{"compound": "MgLaNi₂P₂", "space_group": "P3̄m1", "system": "-1% biaxial strain in the (11-20) plane", "method": "DFT (PBEsol)", "volume per atom [A^3/atom]": 15}
{"compound": "Pb₂LaTaO₆", "space_group": "R3̄", "method": "hybrid DFT (HSE06)", "calculated direct gap E_g,dir [eV]": 3.940}